Calculated properties

Compound  System  Functional  Remark  Areal density of contacts between oxygen in the film and palladium in the electrode [per nm²]  d_min(O_film–Pd_electrode) [Å]  Mean separation of film O and electrode Pd atoms in contact across the interface [Å]  Areal density of contacts between zirconium in the film and palladium in the electrode [per nm²]  d_min(Zr_film–Pd_electrode) [Å]  Mean separation of film Zr and electrode Pd atoms in contact across the interface [Å]
shorted FeCAP made of (001)-oriented Pca21 Hf0.5Zr0.5O2 and Pd(111) electrodes  8 cation planes thick, ordered alloy, fcc Pd strained to fit the film, abrupt single-domain model, polarization counted from cubic fluorite, at the interface that the polarization points toward  r2SCAN+rVV10  not checked against measurements; the electrode is strained by up to 5.4%  7.6  2.22  2.24  15.1  2.75  3.05